Calculations on tetragonal Ti2Co (space group I4/mmm) (under 4 GPa pressure) with HISS yield a density of states within about 0.2 eV of the Fermi level of 0.474 states/eV per atom, a spin polarisation near the Fermi level of 22.95 % and a largest spin moment on one atom of 1.670 μB.
With WC, we obtain for hexagonal Y3RhGa3Si2 (space group P-62m) a density of states within about 0.2 eV of the Fermi level of 0.268 states/eV per atom.
Calculations on monoclinic LiO8 (space group C2) (biaxially strained by -0.8% in the (001) plane) with OFR2 yield a density of states within about 0.2 eV of the Fermi level of 0.281 states/eV per atom.
Calculations on cubic Mg2ScAu (space group F-43m) with AM05+SOC yield a density of states within about 0.2 eV of the Fermi level of 0.499 states/eV per atom and a mean Fermi velocity of 3.444 10⁵ m/s.